Computed values

At the r2SCAN meta-GGA level, trigonal lanthanum magnesium nickel germanide (LaMgNi2Ge2) [#164] shows a volume of 17.7 Å³/atom.